DFT results

r2SCAN+rVV10 predicts that a Ge dangling bond (backed by three O) near the interface of GeO2 on Ge(110) (2.0 Å into the amorphous GeO2 from interface 2, total charge 0, reaction: Ge• + H2 → Ge-H + H) (remark: one path at one site in one model; an end point may not be fully relaxed; the end is hardly a minimum; not checked against measurements) has an energy of the final state relative to the neutral dangling bond alone and H2 in the gas of 1.04 eV.

HSE predicts that a Si dangling bond (backed by three Si, a centre of the Pb family) near the interface of SiO2/Si(001) (0.9 Å into the Si from interface 1, total charge 0, reaction: Si• + H2 → Si-H + H) (remark: one path at one site in one model; the released atom ends up bonded, not free; the products have a lower arrangement; this method missed its lab check) has an energy of the final state relative to the neutral dangling bond alone and H2 in the gas of 0.30 eV.